First-principles data

| Crystal | Symmetry | Case | Functional | Remark | E_f [eV] |
|---|---|---|---|---|---|
| moncheite (PtTe2) | - | neutral Te on the Pt site (Te_Pt), 27-site supercell, μ_Te at the Te-rich limit | PET-OMat-S (machine-learned potential) | - | 0.70 |
| double perovskite Ba2MgO6W | Fm-3m | neutral Mg interstitial (Mg_i), relative to the pure elements, supercell of 30 atoms | PBE | doubtful: it includes the strain energy of another functional's geometry | 5.98 |
| elpasolite AlF6K2Na | - | neutral K-site vacancy (V_K), relative to the pure elements, supercell of 40 atoms | r²SCAN | - | 7.36 |
| Ni | Fm-3m | neutral N interstitial defect (N_i), relative to the pure elements, supercell of 27 atoms | SevenNet-l3i5 (machine-learned potential) | - | 0.67 |
| Al4NiRhRu2 | R-3m | neutral Ni-site vacancy (V_Ni), relative to the pure elements, supercell of 32 atoms | PET-OMat-S (machine-learned potential) | - | 2.21 |
| Ge4Si5Sn | Imm2 | neutral Ge-site vacancy (V_Ge) (next to 2 Ge and 2 Si), relative to the pure elements, supercell of 50 atoms | r2SCAN+rVV10 | doubtful: it includes the strain energy of another functional's geometry | 3.47 |
| Zn4TeSe3 | P-43m | neutral Zn vacancy, 32-atom cell, from the pure elements | PBE | - | 2.80 |
| Ag9Ga2Sn | P-3 | neutral Sn interstitial (Sn_i), relative to the pure elements, supercell of 36 atoms | r²SCAN | doubtful: the cell, or its vacuum, may be too small for this result | 1.68 |
| Hf3Se5Te3Zr | Pm | neutral Zr on the Hf site (Zr_Hf) (site 3 of 3), relative to the pure elements, supercell of 24 atoms | MACE-MPA-0+D3(BJ) (machine-learned potential) | - | -0.08 |
| Mo3S4Te2 | - | neutral S vacancy (site 1 of 4) in a sheet, 27-atom cell, from the pure elements | PBEsol | - | 2.85 |
| CoCuHf2 | P4/mmm | neutral Cu-site vacancy (V_Cu), relative to the pure elements, supercell of 32 atoms | r²SCAN | doubtful: it includes the strain energy of another functional's geometry | 0.85 |
| La2H5 | I41/amd | neutral La vacancy, 28-atom cell, La-rich | MACE-MPA-0 (machine-learned potential) | - | 2.86 |
| Al2GaInO6 | R3 | neutral In-site vacancy (V_In), relative to the pure elements, supercell of 40 atoms | SevenNet-0 (machine-learned potential) | - | 6.98 |
| SnGeSb4Te8 | P1 | neutral Te vacancy (site 3 of 8), 28-atom cell, from the pure elements | PBE | doubtful | 1.36 |
| Ba2MoO8RuSr2 | Amm2 | neutral Ba-site vacancy (V_Ba) (site 1 of 2), relative to the pure elements, supercell of 28 atoms | r²SCAN | doubtful: it includes the strain energy of another functional's geometry | 5.12 |
| MnP-type PdSi | Pnma | neutral Pd vacancy, 32-atom cell, Si-rich | PET-OMat-S (machine-learned potential) | - | 0.98 |
| NbS7SeTa3 | P3m1 | neutral S-site vacancy (V_S) (site 6 of 7), relative to the pure elements, supercell of 36 atoms | LDA | doubtful: it includes the strain energy of another functional's geometry | 3.07 |
| HfSi6Ta2 | C222 | neutral Si-site vacancy (V_Si) (10-fold site), relative to the pure elements, supercell of 36 atoms | PBEsol | - | 3.02 |
| B2 AlCo | Pm-3m | neutral Co-site vacancy (V_Co), 32-site supercell, μ_Al at the Al-rich limit | LDA | doubtful: it includes the strain energy of another functional's geometry | 0.13 |
| AsIMg2 | P3m1 | neutral I-site vacancy (V_I), biaxially strained by -0.75% in the (0001) plane (ordered-cell indices), supercell of 36 atoms, chemical potentials of the pure elements | PET-OMat-S (machine-learned potential) | - | 3.06 |
| Co2O4Si | Fd-3m | neutral Si on the Co site (Si_Co), relative to the pure elements, supercell of 28 atoms | PBE | doubtful | -1.60 |
| MgO2Zn | P3m1 | neutral Mg-site vacancy (V_Mg) (site 1 of 3), relative to the pure elements, supercell of 36 atoms | r²SCAN | doubtful: it includes the strain energy of another functional's geometry | 9.21 |
| wurtzite InN | - | neutral O interstitial defect (O_i), 36-site supercell, μ_N at the N-rich limit | MACE-MPA-0 (machine-learned potential) | - | 0.41 |
| 2H-SZn | - | neutral Zn-site vacancy (V_Zn), 36-site supercell, μ_Zn at the Zn-rich limit | PBEsol | - | 4.09 |